When Si on C's site next to interstitial H in 4H-SiC (P63mc) (on the quasi-cubic site of C, net spin 1 μB at charge 0 and 0 μB at charge -1, in a metastable form at charge 0) is calculated with DD-r2SCAN (remark: one charge is never the lowest (negative U)), the configuration-coordinate difference ΔQ between the q = 0 and q = -1 equilibrium geometries is 0.80 amu^½ Å and the largest atomic displacement between the 0 and -1 charge states is 0.09 angstrom.
When H_i in a-In-Sn-O (In:Sn = 1:1) (mean over sites) is calculated with HISS (remark: a learned potential made the glass; not checked against measurements; in r2SCAN it would probably ionise first at some sites; a larger cell would probably lower r2SCAN's barrier at some sites), the Ea,min of a single metal-to-metal H hop, q = -1 is 0.89 eV.
We ran B2GP-PLYP-D3(BJ)//ωB97X-D3(BJ) on the gas-phase dissociative electron attachment e⁻ + CoCp(vtms) → Co(vtms)⁻ + Cp (vtms: vinyltrimethylsilane) (remark: not checked against measurements; spin-contaminated; a ground state's spin is unsure) and found that its 0 K thermochemical limit for the reaction is 3.72 eV.
When wurtzite AlN with Li on 12.5% of the cation sites and V on 12.5% of the cation sites (stress-free, one quasi-random Al36Li6V6N48 cell, uniform polarization reversal through the layered hexagonal structure) is calculated with r2SCAN+rVV10 (remark: not checked against measurements; a structure wasn't relaxed in its final electronic state; a structure has almost no gap, so the k-mesh may be too coarse; an electronic state is unsure), the polarization switching barrier is 57.2 meV per formula unit and the ΔE between final and initial polarization states, E_final − E_initial, with dopants kept on their original sites is -14.7 meV per formula unit.
We ran DD-PBE0 on HSE06 geometries on the aluminum–nitrogen complex (Al_Mg–N_O) in B1 magnesium oxide (charge +1, spin 1/2, about C2v symmetry, nucleus: O with 1 Al at 1.99 Å and 5 Mg at 2.10 to 2.24 Å, 2.81 Å from the atom with the most spin, mean of 4 alike) and found that its ¹⁷O hyperfine coupling (Axx + Ayy + Azz)/3 is -2.10 MHz, its A_dip(¹⁷O) (A∥ = A_iso + 2A_dip) is -2.38 MHz, its electric quadrupole interaction constant eQV_zz/h of O-17 is -1.62 MHz and its Voronoi spin population of the atom is 0.011 electrons.
We ran HISS on a Ga vacancy near the interface of Al2O3 on Ga-terminated GaAs(001) (0.1 Å into the GaAs from interface 1, the upper cation-terminated (001) face of GaAs against Al2O3, at a site bonded to 2 As + 3 O) (remark: one site in one model; includes a wider rearrangement of the stack; not converged with the cell's size; the same calculation in HSE06 missed its lab check) and found that its Hubbard U of the defect level, U_eff, with q = -1 as the middle charge state is 0.63 eV and its Hubbard U of the defect level, U_eff, with q = -2 as the middle charge state is -0.21 eV.
We ran harmonic transition-state theory on rev-vdW-DF2 on the reaction Ru(acac)2(CO)2* → Ru(acac)2(CO)* + CO* on Ru(10-15) precovered with 4.1 CH3 per nm² (1.69 nm² cell, acac: acetylacetonate) (remark: this method missed its lab check on clean surfaces' barriers; any barrier to entering the layer is left out; may be too fast, as any rise to the separated fragments isn't counted) and found that its base-10 logarithm of the reaction probability per incident gas molecule at 300 °C, if not blocked by the layer is 0.0.
We ran transition-state theory with Eckart tunneling on PBE0-D3(BJ)//ωB97X-D3(BJ) on the vapor-phase abstraction reaction of (ethylcyclopentadienyl)dicarbonylrhodium with NH2 to Rh(cyclo[C(CHCH3)CHCHCHCH])(CO)2 + NH3 (remark: not checked against measurements) and found that its log10 rate constant (cm3 molecule-1 s-1, 100 °C, high-P limit) is -13.6, its log10 rate constant (cm3 molecule-1 s-1, 200 °C, high-P limit) is -13.5, its log10 rate constant (cm3 molecule-1 s-1, 300 °C, high-P limit) is -13.3 and its log10 rate constant (cm3 molecule-1 s-1, 400 °C, high-P limit) is -13.2.
When one adsorbed Sn atom on an Ti(0001) substrate is calculated with DFT (PBEsol) (remark: the same calculation in r2SCAN+rVV10 missed its lab check on barriers; the program warned about an electronic state), the Ea for hopping along the fast-diffusion direction is 0.018 eV.
We ran HSE06 hybrid DFT on Cl on O's site in amorphous InGaZnO4 (cooled at 270 K/ps) (at an O site originally bonded to Zn at 1.89 Å, Zn at 1.95 Å, Zn at 2.10 Å, In at 2.17 Å) (remark: a learned potential made the glass; not checked against measurements; one site in one model; includes a lasting rearrangement of the glass) and found that its Fermi level, counted upwards from the conduction band minimum, at which the ion takes two electrons and parts into a neutral O vacancy and a distant ion (charge +1) is 0.85 eV.
We ran HSE06 ΔSCF on r2SCAN+rVV10 geometries on a Mo atom (bonded to 6 C) of intact adsorbed Mo(CO)6 on amorphous HfO2 bearing 6.7 fluorine atoms per square nanometer (coverage 0.84 per nm²) (remark: its lab check passed, but had no case like this; one small patch, and a learned potential made the glass; the surface is metastable, as it has a lower form; its calibration, in a metal, may not carry over; less sure for a transition metal in a compound) and found that its Mo 3d5/2 binding energy (referenced to the vacuum level of the adsorbate-free surface, calibrated to one measured line) is 234.82 eV.
We ran optB88-vdW//rev-vdW-DF2 on the reaction NiHCl* → NiCl* + H* on Al-terminated Ni2Al3(10-11) (remark: this method puts whole depositions too far uphill) and found that its ΔE_rxn (species adsorbed separately) is -0.07 eV.
When a •N≡Si2Ga dangling bond with an added F, near the interface of Si3N4 on polar-face GaN (1.4 Å into the amorphous Si3N4 from interface 1, the Ga face, (0001), of GaN against Si3N4) is calculated with HSE06 hybrid DFT (remark: one site in one model; the site was built around H, so may be tight; a lower structure may be missing; not checked against measurements), the binding energy of F referenced to interstitial F (4.7 Å into the amorphous Si3N4), Fermi energy at mid-gap of GaN, positive = bound is -1.47 eV and the EB for F relative to F_i 4.7 Å into a-Si3N4 (EF at GaN CBM, EB > 0 bound) is -4.68 eV.
We ran rev-vdW-DF2 on the fragmentation of surface-bound Ni(CH3C(CH2)CH3) into adsorbed atomic nickel and adsorbed CH3C(CH2)CH3 on the aluminum-terminated NiAl(100) facet (remark: this method missed its lab check; the barrier may be too low, as DFT didn't follow the whole path) and found that its forward activation barrier from the adsorbed reactant is 0.80 eV.
We ran r2SCAN+rVV10 on N-substituted o-ZrO2 (Pca2₁, polar) with N on 3.12% of anion sites and compensating vacancies on 1.56% of O sites ((111) film at -2% biaxial strain, Zr32O61N2 cell, uniform polarization reversal with the polar and spacer layers swapping roles) and found that its cell volume per cation at the saddle point is 33.59 Å³ and its theoretical VBM–CBM gap (at the transition state) is 3.3 eV.
We ran rev-vdW-DF2//r2SCAN+rVV10 on partially F-substituted Ge(100)-(2×1) with one OH and one H per dimer and all OH on the same side of the row, 0.8 OH nm⁻² exchanged for F (1.28 nm² cell) (remark: r2SCAN+rVV10 missed its lab check on level shifts) and found that its ΔE_vac vs. the unmodified surface (referenced to the potential deep in the slab) is 0.25 eV.
When a wurtzite AlN(0001) thin film sandwiched between MoSi2(110) electrodes under short-circuit conditions (8 cation planes thick, tetragonal MoSi2 strained to fit the film, abrupt single-domain model, polarized from bottom to top, with one N vacancy in the outermost layer at the top interface, one per 75 Å², neutral cell, planes counted from the interface that the polarization points away from) is calculated with r2SCAN+rVV10 (remark: not checked against measurements; an electrode reconstructed), the out-of-plane polar displacement of cations relative to anions in cation layer 1 is 0.57 angstrom, the out-of-plane polar displacement of cations relative to anions in cation layer 2 is 0.59 angstrom, the out-of-plane polar displacement of cations relative to anions in cation layer 3 is 0.59 angstrom, the out-of-plane polar displacement of cations relative to anions in cation layer 4 is 0.59 angstrom, the out-of-plane polar displacement of cations relative to anions in cation layer 5 is 0.59 angstrom and the out-of-plane polar displacement of cations relative to anions in cation layer 6 is 0.59 angstrom.
When a Si dangling bond back-bonded to three O atoms near the interface of SiO2 on Si0.75Ge0.25(001) strained to Si (3.6 Å into the amorphous SiO2 from interface 2, total charge 0, reaction: Si-H + NH3 → Si-NH2 + H2) is calculated with r2SCAN+rVV10 (remark: one path at one site in one model; the reactants have a lower arrangement; not checked against measurements), the relative energy of the initial configuration (zero: neutral passivated defect alone + gaseous NH3) is -0.23 eV.
When Zn replacing Au at the coherent twin interface with (111) twin plane in Au (gold) (Fm-3m) (relative to its site in the bulk) is calculated with RPBE on rescaled r2SCAN geometries (VASP) (remark: not checked against measurements), the site energy at 0.0 Å from the fault center (hexagonal stacking) is -0.011 eV and the site energy at 2.4 Å from the fault center (cubic stacking) is -0.005 eV.
When cluster of 5 Fe atoms on Co(0001) (lowest form found, unreacted with the surface) is calculated with r2SCAN+rVV10 (remark: this method missed its lab check), the binding energy per atom relative to isolated adatoms (positive = bound) is 0.27 eV, the E_(N−1) + E1 − EN (adsorbed clusters and isolated adatom) is 0.39 eV, the excess energy per atom relative to the bulk metal is 0.53 eV, the binding energy per atom relative to free atoms (positive = bound) is 4.36 eV and the E_frag (3 + 2 atoms, fragments adsorbed) is 0.58 eV.
When gaseous GeCp2 (name: bis(cyclopentadienyl)germanium) is calculated with G0W0@ωB97X-D3(BJ)//ωB97X-D3(BJ), the BE of occupied level 7 (levels counted from the highest, degeneracies grouped) is 13.5 eV, the BE of occupied level 8 (levels counted from the highest, degeneracies grouped) is 13.5 eV, the BE of occupied level 9 (levels counted from the highest, degeneracies grouped) is 16.1 eV, the BE of occupied level 10 (levels counted from the highest, degeneracies grouped) is 17.3 eV and the BE of occupied level 11 (levels counted from the highest, degeneracies grouped) is 17.8 eV.
We ran r2SCAN+rVV10 on the etch step (*Si)(*SiH)SiF2 + H2O2(g) → (*SiH)SiF2(OH) + *Si(OH) (H2O2 breaking the Si-Si back bond; once the site has reacted with 1 HF) on Si(110) with a single hydrogen atom chemisorbed on each first-layer silicon atom (1.25 nm² cell) (remark: not checked against measurements) and found that its energy of adsorption before reaction (negative = favourable) is -0.36 eV and its product energy relative to the separated reactants is -5.91 eV.
We ran r2SCAN+rVV10//rev-vdW-DF2 on the dissociation of WO2* into WO* and O* on the Si-terminated (112) surface of tetragonal WSi2 precovered with 16.9 Si/nm² (1.24 nm² cell) (remark: the same calculation in rev-vdW-DF2 missed its lab check on clean surfaces' barriers; the surface itself rearranges; the layer rearranges into a lower form than its reference; the layer has a lower arrangement that the search missed) and found that its activation barrier for the back reaction starting from separately adsorbed products is 1.18 eV.
We ran ωB97M-V/C-PCM//B3LYP-D4 on rupture of the silicon–carbon bond of the low-k organosilicate model compound Si(OH)3-CH3 by the HF2⁻ anion in an aqueous medium (2 further explicit waters, etchant at 1 mol/L, associative path) (remark: this method missed its lab check; the change with temperature is unreliable) and found that its log10 of the Eyring rate constant per bond (s⁻¹) at 80 °C and 1 M etchant is -11.5.